DFT results

* ferroelectric orthorhombic ZrO2, Rh replacing Zr (Rh_Zr): r2SCAN Bader charge of the Rh atom (defect charge +3) 1.95 e, Bader charge of the Rh atom (defect charge +2) 1.97 e, Bader charge of the Rh atom (defect charge +1) 1.83 e, Bader charge of the Rh atom (defect charge 0) 1.66 e, Bader charge of the Rh atom (defect charge -1) 1.39 e, Bader charge of the Rh atom (defect charge -2) 1.07 e
* Rh(111) with an adatom, added Rh atom (originally bonded to 3 Rh) carrying 2 Cl and 2 PMe3, 1.55 nm² cell: r²SCAN+rVV10 (remark: a state may be metastable; its electronic state is in doubt; r2SCAN+rVV10's magnetism here may be an artefact) Bader charge of the Rh atom 0.26 e, total Bader charge of the ligands -0.29 e, outward displacement of the Rh atom 0.47 Å, length of the Rh atom's shortest bond to the surface 2.71 Å, number of the Rh atom's remaining bonds to the surface 2